DFT results

Crystal & Symmetry & System & Functional & Remark & Result \\
\hline
LaNbO₄Pb₂S₂ & Pmm2, orthorhombic & - & DFT-PBEsol & doubtful & hole mass (harmonic mean over directions) 0.913 m_e \\
Br₈CdLi₅Na & Immm, orthorhombic & - & DFT-PBEsol & doubtful & hole mass (harmonic mean over directions) 1.277 m_e \\
GeO₈Si₂Sn & P1̄, triclinic & - & DFT-PBEsol & - & hole mass (harmonic mean over directions) 1.337 m_e; shear modulus (Hill average) 147.1 GPa; Young's modulus (Hill average) 367.7 GPa; highest zone-centre vibration of the computed cell 842.9 cm⁻¹; energy of mixing from GeSiO4 and SnSiO4 in the P21/c structure 18.46 meV/atom; Poisson's ratio (Hill average) 0.250 \\
Bi₂KLiO₆ & R32, rhombohedral & - & DFT-PBEsol & doubtful: the gap is so narrow that the bands may be inverted & hole mass (harmonic mean over directions) 2.897 m_e \\
Cs2Ag2I3Cl3 & Fmm2 & - & DFT-PBEsol & doubtful: the gap is so narrow that the bands may be inverted & hole mass (harmonic mean over directions) 0.250 m_e \\
B₂Be₂MgO₆ & Pnnm, orthorhombic & - & DFT-PBEsol & - & hole mass (harmonic mean over directions) 1.605 m_e \\
Br₆Cs₂KRb₃ & Cmmm, orthorhombic & - & DFT (r2SCAN) & doubtful & hole mass (harmonic mean over directions) 1.293 m_e \\
Zn3CdTeSe2S & Cm & - & PBE+D3 & - & hole mass (harmonic mean over directions) 0.235 m_e \\
CdCu₂S₄Ti & I4̄2m, tetragonal & - & DFT-PBEsol & doubtful & hole mass (harmonic mean over directions) 1.020 m_e \\
AlInS₃ & Cm, monoclinic & - & DFT-PBE & - & hole mass (harmonic mean over directions) 1.028 m_e \\
InN₆Sc₅ & C2/m, monoclinic & - & DFT (r2SCAN) & - & hole mass (harmonic mean over directions) 0.413 m_e \\
B₃GaIn₂N₆ & P6̄, hexagonal & - & DFT (LDA) & - & hole mass (harmonic mean over directions) 1.238 m_e \\
CoSbS (cobalt antimony sulfide) & P2₁3, cubic & - & DFT-PBEsol & - & hole mass (harmonic mean over directions) 0.481 m_e \\
Nb₂O₈ScY & P2, monoclinic & - & DFT (r2SCAN) & - & hole mass (harmonic mean over directions) 1.849 m_e \\
PtSe₆Sn₂ & R3̄, rhombohedral & - & PBE+D3(BJ) & doubtful: the gap is so narrow that the bands may be inverted & hole mass (harmonic mean over directions) 0.230 m_e \\
GaInS₂ & P6₃mc, hexagonal & freestanding sheet, 1 monolayer & optB88-vdW & - & hole mass (harmonic mean over directions) 3.590 m_e \\